DFT results

| Compound | Space group | Theory | Result |
|---|---|---|---|
| SrCa3 | C2/m | r2SCAN | nearest-neighbour spacing d(Ca–Ca) 3.97 Å; closest Sr–Ca contact distance 4.01 Å |
| Al1 As1 Ba2 Bi1 | No. 11 | r2SCAN+rVV10 | closest Al–As contact distance 2.36 Å; closest Al–Bi contact distance 2.79 Å; closest Ba–As contact distance 3.13 Å |